Calculated properties

According to HISS+SOC, ordered Mg<sub>0.5</sub>Cd<sub>0.25</sub>Hg<sub>0.25</sub>Se (010) (space group Cm, monoclinic) (6.4 Å film) has an electron affinity of 3.61 eV.

At the HISS+SOC level, a (110) film of MgSbSe<sub>2</sub>Br (about 11 Å thick (on the ordered crystal's own axes)) shows an electron affinity of 3.99 eV.